With HSE03, we obtain for In5B2AsSb6 [R3m] an average volume per atom of 29.2 Å^3/atom.